DFT results

Compound, Space group, Case, Method, Volume [Å³/atom]
Re2Mo2S5TeSe2, Pm, uniaxially strained by +1.5% along [100], HSE06+D3(BJ), 18